We ran r2SCAN on dissolved Ge in TiSi (titanium monosilicide) (space group Pnma) (rich limits set by the pure elements or spontaneous vacancies, ignoring other compounds) (remark: this method missed its lab check) and found that its equilibrium activation energy of diffusion by Si vacancies, from its most stable site (Ti-rich) is 4.17 eV and its equilibrium activation energy of diffusion by Si vacancies, from its most stable site (Si-rich) is 5.78 eV.

When dissolved Li in NbSi2 (space group P6222) (rich limits set by the pure elements or spontaneous vacancies, ignoring other compounds) is calculated with optB86b-vdW on r²SCAN geometries (remark: the same calculation in r2SCAN missed its lab check), the equilibrium activation energy of diffusion by Si vacancies, from its most stable site (Nb-rich) is 2.29 eV and the equilibrium activation energy of diffusion by Si vacancies, from its most stable site (Si-rich) is 3.44 eV.

When dissolved Ca in WSi2 (tungsten silicide) (space group I4/mmm) (rich limits set by the pure elements or spontaneous vacancies, ignoring other compounds) is calculated with optB86b-vdW on r²SCAN geometries (remark: the same calculation in r2SCAN missed its lab check; may not be converged with the cell's size; this route is in doubt), the equilibrium activation energy of diffusion by Si vacancies, from its most stable site (W-rich) is 1.98 eV and the equilibrium activation energy of diffusion by Si vacancies, from its most stable site (Si-rich) is 3.37 eV.

When dissolved Li in ZrSi2 (zirconium disilicide) (space group Cmcm) (rich limits set by the pure elements or spontaneous vacancies, ignoring other compounds) is calculated with PBEsol on r²SCAN geometries (remark: the same calculation in r2SCAN missed its lab check), the equilibrium activation energy of diffusion by Si vacancies, from its most stable site (Zr-rich) is 1.37 eV and the equilibrium activation energy of diffusion by Si vacancies, from its most stable site (Si-rich) is 2.80 eV.